Formula, Space group, Theory, Colour CIELAB (L*), Colour CIELAB (a*), Colour CIELAB (b*), Colour CIELAB (C*)
PbAm2O2, I4/mmm, DFT-r2SCAN, 74, 0.00, 33, 33
NiPtZn3Sn2, P63/mmc, DFT-r2SCAN, 79, -3, -1, 3
ZrV2B6, P6/mmm, DFT-r2SCAN, 75, 2, 4, 4
Hf3N2, P-3m1, DFT-r2SCAN, 77, -5, -5, 7
Zr2Pt2In, P42/mnm, DFT-r2SCAN, 78, -1, 1, 1
Y6RuS4, Cmcm, DFT-r2SCAN, 70, 2, 6, 7
La4GeBi2Se, P2/m, r2SCAN+rVV10, 65, -2, -3, 3
Sb5Se, Imm2, r2SCAN+rVV10, 92, 0.00, 1, 1